Simulation summary

pyrite CuTe$_2$, after r2SCAN structural relaxation | r²SCAN with spin–orbit coupling + Boltzmann transport with a constant mean free path (remark: the same calculation in r2SCAN missed its lab check) | ordinary weak-field Hall coefficient at 295 K (negative if electron-like) 0.130 ×10⁻¹⁰ m³/C
LiLaBi2 (space group P4/nmm), r2SCAN structure | PBEsol + Boltzmann transport with a constant mean free path (remark: the same calculation in r2SCAN missed its lab check; without dispersion, so weakly bound layers or chains may lie too far apart; so anisotropic that a polycrystal's value can lie far from the mean) | ordinary weak-field Hall coefficient at 295 K (negative if electron-like) (field along a) -0.274 ×10⁻¹⁰ m³/C | ordinary weak-field Hall coefficient at 295 K (negative if electron-like) (field along c) 5.41 ×10⁻¹⁰ m³/C | ordinary weak-field Hall coefficient at 295 K (negative if electron-like) (averaged over directions) 1.62 ×10⁻¹⁰ m³/C
Ni2Ga (space group P63/mmc), r2SCAN structure | PBEsol + Boltzmann transport with a constant relaxation time (remark: the same calculation in r2SCAN missed its lab check on Hall coefficients for a constant mean free path; the lattice has imaginary phonons at 295 K in one or more functionals; a component's sign depends on the scattering that is assumed; so anisotropic that a polycrystal's value can lie far from the mean) | ordinary weak-field Hall coefficient at 295 K (negative if electron-like) (field along a) -0.461 ×10⁻¹⁰ m³/C | ordinary weak-field Hall coefficient at 295 K (negative if electron-like) (field along c) 1.78 ×10⁻¹⁰ m³/C | ordinary weak-field Hall coefficient at 295 K (negative if electron-like) (averaged over directions) 0.287 ×10⁻¹⁰ m³/C
CrB-type CaSi (space group Cmcm, #63), at the r2SCAN equilibrium geometry, lattice constants ordered c < a < b | HSE06 + Boltzmann transport with a constant relaxation time (remark: the same calculation in r2SCAN missed its lab check on Hall coefficients for a constant mean free path; the mean Hall coefficient's sign depends on the scattering that is assumed; so anisotropic that a polycrystal's value can lie far from the mean) | ordinary weak-field Hall coefficient at 295 K (negative if electron-like) (field along a) -7.52 ×10⁻¹⁰ m³/C | ordinary weak-field Hall coefficient at 295 K (negative if electron-like) (field along b) 17.5 ×10⁻¹⁰ m³/C | ordinary weak-field Hall coefficient at 295 K (negative if electron-like) (field along c) 6.85 ×10⁻¹⁰ m³/C | ordinary weak-field Hall coefficient at 295 K (negative if electron-like) (averaged over directions) 5.60 ×10⁻¹⁰ m³/C
ZrPtGe (space group Pnma, #62), relaxed using the r2SCAN functional, b the shortest axis and c the longest | r²SCAN + Boltzmann transport with a constant relaxation time (remark: this method missed its lab check on Hall coefficients for a constant mean free path; its Fermi surface is small, so slight doping could change this greatly) | ordinary weak-field Hall coefficient at 295 K (negative if electron-like) (field along a) -215 ×10⁻¹⁰ m³/C | ordinary weak-field Hall coefficient at 295 K (negative if electron-like) (field along b) 40.5 ×10⁻¹⁰ m³/C | ordinary weak-field Hall coefficient at 295 K (negative if electron-like) (field along c) 120 ×10⁻¹⁰ m³/C | ordinary weak-field Hall coefficient at 295 K (negative if electron-like) (averaged over directions) -18.3 ×10⁻¹⁰ m³/C
YGaI (space group P-3m1), r2SCAN structure | LAK + Boltzmann transport with a constant mean free path (remark: the same calculation in r2SCAN missed its lab check; without dispersion, so weakly bound layers or chains may lie too far apart; so anisotropic that a polycrystal's value can lie far from the mean) | ordinary weak-field Hall coefficient at 295 K (negative if electron-like) (field along a) 57.8 ×10⁻¹⁰ m³/C | ordinary weak-field Hall coefficient at 295 K (negative if electron-like) (field along c) -77.6 ×10⁻¹⁰ m³/C | ordinary weak-field Hall coefficient at 295 K (negative if electron-like) (averaged over directions) 12.7 ×10⁻¹⁰ m³/C
rock-salt LaSb (space group Fm-3m) | r²SCAN + Boltzmann transport with electron-phonon scattering (remark: this method missed its lab check on Hall coefficients for a constant mean free path; without dispersion, so weakly bound layers or chains may lie too far apart; its Fermi surface is small, so slight doping could change this greatly; may not be converged) | ordinary weak-field Hall coefficient at 295 K (negative if electron-like) -208 ×10⁻¹⁰ m³/C | phonon-limited Hall mobility at 295 K 170 cm²/(V s)
Pt$_5$P$_2$ (space group C2/c, #15), relaxed using the r2SCAN functional, b the shortest axis and a the longest | r²SCAN + Boltzmann transport with a constant relaxation time (remark: this method missed its lab check on Hall coefficients for a constant mean free path; a component's sign depends on the scattering that is assumed) | ordinary weak-field Hall coefficient at 295 K (negative if electron-like) (averaged over directions) 1.83 ×10⁻¹⁰ m³/C
La$_4$MgIr (space group F-43m, #216), after r2SCAN structural relaxation | r²SCAN with spin–orbit coupling + Boltzmann transport with a constant mean free path (remark: the same calculation in r2SCAN missed its lab check) | ordinary weak-field Hall coefficient at 295 K (negative if electron-like) -4.83 ×10⁻¹⁰ m³/C
LiCa$_2$Ge$_3$ (space group Pnnm, #58), at the r2SCAN equilibrium geometry, lattice constants ordered c < a < b | r²SCAN + Boltzmann transport with a constant mean free path (remark: this method missed its lab check; so anisotropic that a polycrystal's value can lie far from the mean; numerically unsure, as it hardly conducts in one direction) | ordinary weak-field Hall coefficient at 295 K (negative if electron-like) (field along a) 0.762 ×10⁻¹⁰ m³/C | ordinary weak-field Hall coefficient at 295 K (negative if electron-like) (field along b) 13.8 ×10⁻¹⁰ m³/C | ordinary weak-field Hall coefficient at 295 K (negative if electron-like) (field along c) 13.7 ×10⁻¹⁰ m³/C | ordinary weak-field Hall coefficient at 295 K (negative if electron-like) (averaged over directions) 9.41 ×10⁻¹⁰ m³/C
Y$_6$Pt$_{13}$Al$_4$ (space group Im-3m, #229), after r2SCAN structural relaxation | r²SCAN + Boltzmann transport with a constant relaxation time (remark: this method missed its lab check on Hall coefficients for a constant mean free path) | ordinary weak-field Hall coefficient at 295 K (negative if electron-like) 1.42 ×10⁻¹⁰ m³/C
Ca$_3$Au (space group Pnma, #62), at the r2SCAN equilibrium geometry, lattice constants ordered c < a < b | HSE06 + Boltzmann transport with a constant relaxation time (remark: the same calculation in r2SCAN missed its lab check on Hall coefficients for a constant mean free path; a component's sign depends on the scattering that is assumed) | ordinary weak-field Hall coefficient at 295 K (negative if electron-like) (field along a) 2.72 ×10⁻¹⁰ m³/C | ordinary weak-field Hall coefficient at 295 K (negative if electron-like) (field along b) 3.97 ×10⁻¹⁰ m³/C | ordinary weak-field Hall coefficient at 295 K (negative if electron-like) (field along c) 3.71 ×10⁻¹⁰ m³/C | ordinary weak-field Hall coefficient at 295 K (negative if electron-like) (averaged over directions) 3.46 ×10⁻¹⁰ m³/C
LaMgCu$_2$ (space group P6$_3$/mmc, #194), after r2SCAN structural relaxation | PBEsol + Boltzmann transport with a constant relaxation time (remark: the same calculation in r2SCAN missed its lab check on Hall coefficients for a constant mean free path; so anisotropic that a polycrystal's value can lie far from the mean) | ordinary weak-field Hall coefficient at 295 K (negative if electron-like) (field along a) 2.07 ×10⁻¹⁰ m³/C | ordinary weak-field Hall coefficient at 295 K (negative if electron-like) (field along c) 1.26 ×10⁻¹⁰ m³/C | ordinary weak-field Hall coefficient at 295 K (negative if electron-like) (averaged over directions) 1.80 ×10⁻¹⁰ m³/C
L21 ScNi$_2$Ga, after r2SCAN structural relaxation | HSE06 + Boltzmann transport with a constant relaxation time (remark: the same calculation in r2SCAN missed its lab check on Hall coefficients for a constant mean free path) | ordinary weak-field Hall coefficient at 295 K (negative if electron-like) 0.570 ×10⁻¹⁰ m³/C
Nb5Ge3 (space group P63/mcm), r2SCAN structure | LAK + Boltzmann transport with a constant relaxation time (remark: the same calculation in r2SCAN missed its lab check on Hall coefficients for a constant mean free path; the mean Hall coefficient's sign depends on the scattering that is assumed) | ordinary weak-field Hall coefficient at 295 K (negative if electron-like) (field along a) -1.66 ×10⁻¹⁰ m³/C | ordinary weak-field Hall coefficient at 295 K (negative if electron-like) (field along c) -12.4 ×10⁻¹⁰ m³/C | ordinary weak-field Hall coefficient at 295 K (negative if electron-like) (averaged over directions) -5.23 ×10⁻¹⁰ m³/C
BaMg2Pb2 (space group P4/nmm), r2SCAN structure | r²SCAN + Boltzmann transport with a constant relaxation time (remark: this method missed its lab check on Hall coefficients for a constant mean free path; the mean Hall coefficient's sign depends on the scattering that is assumed; so anisotropic that a polycrystal's value can lie far from the mean; numerically unsure, as it hardly conducts in one direction) | ordinary weak-field Hall coefficient at 295 K (negative if electron-like) (field along a) -5.87 ×10⁻¹⁰ m³/C | ordinary weak-field Hall coefficient at 295 K (negative if electron-like) (field along c) 0.635 ×10⁻¹⁰ m³/C | ordinary weak-field Hall coefficient at 295 K (negative if electron-like) (averaged over directions) -3.70 ×10⁻¹⁰ m³/C
NbNiB$_2$ (space group Pnma, #62), relaxed using the r2SCAN functional, b the shortest axis and c the longest | HSE06 + Boltzmann transport with a constant relaxation time (remark: the same calculation in r2SCAN missed its lab check on Hall coefficients for a constant mean free path; so anisotropic that a polycrystal's value can lie far from the mean) | ordinary weak-field Hall coefficient at 295 K (negative if electron-like) (field along a) -5.58 ×10⁻¹⁰ m³/C | ordinary weak-field Hall coefficient at 295 K (negative if electron-like) (field along b) 6.69 ×10⁻¹⁰ m³/C | ordinary weak-field Hall coefficient at 295 K (negative if electron-like) (field along c) 1.16 ×10⁻¹⁰ m³/C | ordinary weak-field Hall coefficient at 295 K (negative if electron-like) (averaged over directions) 0.757 ×10⁻¹⁰ m³/C
ReCoB (space group Pnma, #62), relaxed using the r2SCAN functional, b the shortest axis and c the longest | r²SCAN + Boltzmann transport with a constant mean free path (remark: this method missed its lab check; a component's sign depends on the scattering that is assumed; so anisotropic that a polycrystal's value can lie far from the mean) | ordinary weak-field Hall coefficient at 295 K (negative if electron-like) (field along a) -1.26 ×10⁻¹⁰ m³/C | ordinary weak-field Hall coefficient at 295 K (negative if electron-like) (field along b) -5.24 ×10⁻¹⁰ m³/C | ordinary weak-field Hall coefficient at 295 K (negative if electron-like) (field along c) 0.567 ×10⁻¹⁰ m³/C | ordinary weak-field Hall coefficient at 295 K (negative if electron-like) (averaged over directions) -1.98 ×10⁻¹⁰ m³/C
Pt$_{13}$In$_9$ (space group C2/m, #12), relaxed using the r2SCAN functional, b the shortest axis and a the longest | LAK + Boltzmann transport with a constant relaxation time (remark: the same calculation in r2SCAN missed its lab check on Hall coefficients for a constant mean free path; the mean Hall coefficient's sign depends on the scattering that is assumed) | ordinary weak-field Hall coefficient at 295 K (negative if electron-like) (averaged over directions) 0.480 ×10⁻¹⁰ m³/C
IrSn2 (space group Fm-3m), r2SCAN structure | r²SCAN with spin–orbit coupling + Boltzmann transport with a constant mean free path (remark: the same calculation in r2SCAN missed its lab check) | ordinary weak-field Hall coefficient at 295 K (negative if electron-like) 2.58 ×10⁻¹⁰ m³/C
NbVP (space group Pnma, #62), relaxed using the r2SCAN functional, b the shortest axis and c the longest | r²SCAN with spin–orbit coupling + Boltzmann transport with a constant relaxation time (remark: the same calculation in r2SCAN missed its lab check on Hall coefficients for a constant mean free path) | ordinary weak-field Hall coefficient at 295 K (negative if electron-like) (field along a) -3.02 ×10⁻¹⁰ m³/C | ordinary weak-field Hall coefficient at 295 K (negative if electron-like) (field along b) -2.70 ×10⁻¹⁰ m³/C | ordinary weak-field Hall coefficient at 295 K (negative if electron-like) (field along c) -2.11 ×10⁻¹⁰ m³/C | ordinary weak-field Hall coefficient at 295 K (negative if electron-like) (averaged over directions) -2.61 ×10⁻¹⁰ m³/C
NbRh (space group P4/mmm), r2SCAN structure | r²SCAN + Boltzmann transport with a constant relaxation time (remark: this method missed its lab check on Hall coefficients for a constant mean free path; the lattice has imaginary phonons at 295 K in one or more functionals) | ordinary weak-field Hall coefficient at 295 K (negative if electron-like) (field along a) 1.42 ×10⁻¹⁰ m³/C | ordinary weak-field Hall coefficient at 295 K (negative if electron-like) (field along c) 0.995 ×10⁻¹⁰ m³/C | ordinary weak-field Hall coefficient at 295 K (negative if electron-like) (averaged over directions) 1.28 ×10⁻¹⁰ m³/C
YRu$_3$B$_2$ (space group P6/mmm, #191), after r2SCAN structural relaxation | HSE06 + Boltzmann transport with a constant relaxation time (remark: the same calculation in r2SCAN missed its lab check on Hall coefficients for a constant mean free path) | ordinary weak-field Hall coefficient at 295 K (negative if electron-like) (field along a) 1.46 ×10⁻¹⁰ m³/C | ordinary weak-field Hall coefficient at 295 K (negative if electron-like) (field along c) 2.32 ×10⁻¹⁰ m³/C | ordinary weak-field Hall coefficient at 295 K (negative if electron-like) (averaged over directions) 1.75 ×10⁻¹⁰ m³/C
Hf$_3$Sb (space group I-4, #82), after r2SCAN structural relaxation | r²SCAN + Boltzmann transport with a constant mean free path (remark: this method missed its lab check; so anisotropic that a polycrystal's value can lie far from the mean) | ordinary weak-field Hall coefficient at 295 K (negative if electron-like) (field along a) -7.67 ×10⁻¹⁰ m³/C | ordinary weak-field Hall coefficient at 295 K (negative if electron-like) (field along c) -6.90 ×10⁻¹⁰ m³/C | ordinary weak-field Hall coefficient at 295 K (negative if electron-like) (averaged over directions) -7.41 ×10⁻¹⁰ m³/C